Computed values

| Formula | Case | Method | Shortest bond from adsorbate B to surface W [Å] |
|---|---|---|---|
| BH3/W(110), clean surface | molecularly adsorbed at 0.88 per nm² | RPBE | 2.29 |